Simulation summary

high-temperature Ru2Ge3, conduction-band electrons by HSE06 + SOC => Seebeck coefficient (1e+18 cm⁻³ doping, 300 K) -706 μV K⁻¹, Seebeck coefficient (1e+19 cm⁻³ doping, 300 K) -508 μV K⁻¹, Seebeck coefficient (1e+20 cm⁻³ doping, 300 K) -313 μV K⁻¹, Seebeck coefficient (1e+21 cm⁻³ doping, 300 K) -128 μV K⁻¹
WCa2O5 (space group P21/c), conduction-band electrons by r2SCAN + SOC => Seebeck coefficient (1e+18 cm⁻³ doping, 300 K) -684 μV K⁻¹, Seebeck coefficient (1e+19 cm⁻³ doping, 300 K) -487 μV K⁻¹, Seebeck coefficient (1e+20 cm⁻³ doping, 300 K) -298 μV K⁻¹, Seebeck coefficient (1e+21 cm⁻³ doping, 300 K) -136 μV K⁻¹
Mg(H2PO4)2·4H2O (space group P-1), holes by HSE06 + SOC (remark: The holes are so heavy that they may hop rather than move in bands, which the calculation assumes) => Seebeck coefficient (1e+18 cm⁻³ doping, 300 K) 738 μV K⁻¹, Seebeck coefficient (1e+19 cm⁻³ doping, 300 K) 540 μV K⁻¹, Seebeck coefficient (1e+20 cm⁻³ doping, 300 K) 340 μV K⁻¹, Seebeck coefficient (1e+21 cm⁻³ doping, 300 K) 129 μV K⁻¹
Y4Te2SeS4 (space group C2/m), hole carriers by HSE06 + SOC => Seebeck coefficient (1e+18 cm⁻³ doping, 300 K) 571 μV K⁻¹, Seebeck coefficient (1e+19 cm⁻³ doping, 300 K) 376 μV K⁻¹, Seebeck coefficient (1e+20 cm⁻³ doping, 300 K) 201 μV K⁻¹, Seebeck coefficient (1e+21 cm⁻³ doping, 300 K) 86 μV K⁻¹
InYO3 (space group R-3c), hole carriers by HSE06 + SOC => Seebeck coefficient (1e+18 cm⁻³ doping, 300 K) 713 μV K⁻¹, Seebeck coefficient (1e+19 cm⁻³ doping, 300 K) 515 μV K⁻¹, Seebeck coefficient (1e+20 cm⁻³ doping, 300 K) 319 μV K⁻¹, Seebeck coefficient (1e+21 cm⁻³ doping, 300 K) 136 μV K⁻¹
wolframite-type MgMoO4 (space group P2/c), electrons by HSE06 + SOC => Seebeck coefficient (1e+18 cm⁻³ doping, 300 K) -580 μV K⁻¹, Seebeck coefficient (1e+19 cm⁻³ doping, 300 K) -383 μV K⁻¹, Seebeck coefficient (1e+20 cm⁻³ doping, 300 K) -197 μV K⁻¹, Seebeck coefficient (1e+21 cm⁻³ doping, 300 K) -71 μV K⁻¹
Cd4TeSeS2 (space group I-42m), conduction-band electrons by HSE06 + SOC => Seebeck coefficient (1e+18 cm⁻³ doping, 300 K) -241 μV K⁻¹, Seebeck coefficient (1e+19 cm⁻³ doping, 300 K) -86 μV K⁻¹, Seebeck coefficient (1e+20 cm⁻³ doping, 300 K) -24 μV K⁻¹
NaSCN (space group Pnma), holes by r2SCAN + SOC => Seebeck coefficient (1e+18 cm⁻³ doping, 300 K) 660 μV K⁻¹, Seebeck coefficient (1e+19 cm⁻³ doping, 300 K) 462 μV K⁻¹, Seebeck coefficient (1e+20 cm⁻³ doping, 300 K) 266 μV K⁻¹, Seebeck coefficient (1e+21 cm⁻³ doping, 300 K) 85 μV K⁻¹